| formula | space group | case | theory | remark | result |
|---|---|---|---|---|---|
| hydroxylated (101) face of α-cristobalite SiO2 with 4.9 OH nm⁻² present as single silanols | - | band of the bend of OH bonded to Al and Si (the higher in wavenumber of 2 such; one mode per cell) at the reacting site after the step O-SiMe3* + AlMe3 → O-AlMe2* + SiMe4 (earlier: SiMe3(NMe2) binds at O-H and loses NMe2 as HNMe2), cell area 1.6 nm² | PBEsol | such values missed their lab check in r2SCAN+rVV10; the product may have lower forms | harmonic vibrational wavenumber ν̃ 1189 1/cm |
| β-Si3N4(10-10) surface terminated with 4.5 NH2 and 4.5 NH per nm² | - | band of the Hf-N stretch of N bonded to two C and Hf (mixed with the rock of CH3 bonded to N; 2 modes per cell) at the reacting site after the step N-H* + Hf(NMe2)4 → N-Hf(NMe2)3* + HNMe2, cell area 1.3 nm² | rev-vdW-DF2 | such values missed their lab check in r2SCAN+rVV10; the product may have lower forms; less sure, as it couples to atoms that were held | ω_harm (intensity-weighted mean) 512 1/cm |
| amorphous InGaZnO4 with 6.9 OH per nm² | - | band of the Ga-O stretch of OH bonded to Ga (one mode per cell) at the reacting site before the step O-H* + O-SiH3* → (O)2SiH2* + H2 (earlier: SiH3(NiPr2) binds at O-H and loses NiPr2 as HNiPr2), 1.2 nm² cell | PBEsol | such values missed their lab check in r2SCAN+rVV10; one small patch, and a learned potential made the glass | harmonic vibrational wavenumber ν̃ 594 1/cm |
| hydroxylated monoclinic HfO2(-111), with 2.3 terminal OH and 2.3 bridging OH per nm² | - | band of the bend of OH bonded to two Hf (mixed with the Hf-O stretch of OH bonded to two Hf; the lower in wavenumber of 2 such; one mode per cell) at the reacting site before the step O-HfCl3* + H2O → O-HfCl2(OH)* + HCl (earlier: HfCl4 binds at O-H and loses Cl as HCl), 1.3 nm² cell | PBEsol | such values missed their lab check in r2SCAN+rVV10 | harmonic vibrational wavenumber ν̃ 469 1/cm |
| hydroxylated α-Al2O3(0001), with 5.1 terminal OH and 5.1 bridging OH per nm² | - | band of the antisymmetric Al-O stretch of OH bonded to three Al (mixed with the bend of OH bonded to Al; motion of the slab's own bonds; 9 modes per cell), 1.4 nm² cell | rev-vdW-DF2 | such values missed their lab check in r2SCAN+rVV10 | ω_harm (intensity-weighted mean) 616 1/cm |
| (001) face of silicon (2×1 structure, rest of the surface covered with H) | - | gain peak (mostly the symmetric B-H stretch of BH2 bonded to two Si) in the infrared difference spectrum (after less before, reacting groups only, field normal to the surface, 20 cm-1 line width) of the step BH3(g) → BH2* + H* (at neighbouring atoms of two dimers in one row (bare Si and bare Si)), cell area 2.4 nm² | r2SCAN+rVV10 | the product may have lower forms | harmonic vibrational wavenumber ν̃ 2542 1/cm |
| germanium-I | - | substitutional Si atom neighboring an interstitial F atom (Si_Ge–F_i), at the measured lattice, charge +1, C1 symmetry, local vibrational mode: the 3rd highest of 4, an asymmetric Ge-Si-Ge stretch | HSE06 | - | harmonic mode frequency ω (64-site supercell, Brillouin zone sampled at one point) 412 1/cm |
| B1 magnesium monoxide | - | B-on-Mg substitution neighboring an O-site vacancy (B_Mg–V_O), charge +2, Cs symmetry, local vibrational mode: the 3rd highest of 4, mostly of atoms other than the defect's B | PBEsol at r2SCAN's lattice | its lab check passed, but had no case like this | ω_harm 834 1/cm |
| pristine Mo(110) | - | band of the skeletal bend at C bonded to two C, Mo and N (mixed with the skeletal bend at CH bonded to two C and two Mo; the 2nd highest in wavenumber of 3 such; one mode per cell) at the reacting site after the step aniline → NHPh* + H* (aniline dissociates at a bond to H), cell area 1.1 nm² | r2SCAN+rVV10 | such values missed their lab check in r2SCAN+rVV10; the product may have lower forms | harmonic vibrational wavenumber ν̃ 585 1/cm; ω_harm (D in place of H) 554 1/cm |
| 4H-SiC(0001), with one OH on each top Si atom | - | band of the O-H stretch of hydrogen-bonded OH bonded to Si (the 2nd highest in wavenumber of 3 such; one mode per cell) at the reacting site after the step O-H* + HfCl4 → O-HfCl3* + HCl, 1.0 nm² cell | rev-vdW-DF2 | an idealized termination; the product may have lower forms | harmonic vibrational wavenumber ν̃ 3380 1/cm |
| HfZrO4 | Pc | Si on Hf's site next to Si on Hf's site, polar orthorhombic phase, Hf and Zr in alternate (001) planes, charge 0, C1 symmetry, local vibrational mode: the 2nd highest of 3 found about its light atoms, mainly a stretch of O-Si | r2SCAN | its lab check passed, but had no case like this; may lie within the host's longitudinal optical band | ω_harm 795 1/cm; harmonic mode frequency ω (96-site supercell, Brillouin zone sampled at one point) 815 1/cm; harmonic vibrational wavenumber with ³⁰Si substituted for ²⁸Si at both Si atoms of the defect 793 1/cm |
| pristine Rh(111) | - | band of the antisymmetric deformation of CH3 bonded to O (2 modes per cell) at the reacting site before the step OMe* → O* + CH3* (earlier: OMe is adsorbed alone), cell area 1.0 nm² | rev-vdW-DF2 | such values missed their lab check in r2SCAN+rVV10 | ω_harm (intensity-weighted mean) 1419 1/cm |